Simulation summary

crystal; space group; case; theory; remark; effective activation energy for diffusion in the basal plane via the Si antisite-vacancy pair at 300 °C (formation + migration) [eV]; effective Ea of diffusion by the divacancy mechanism at 300 °C, basal plane, sum of formation and migration energies [eV]; effective activation energy of diffusion perpendicular to the c axis at 300 °C, W interstitial mechanism, formation and migration included [eV]
WSi₂; No. 139; off-stoichiometric, +0.2 at.% W; PBEsol + dilute-defect thermodynamics; "the same calculation in r2SCAN missed its lab check on diffusion in compounds; a lower path may exist; may not be converged with the cell's size"; 16.55; 8.93; 8.39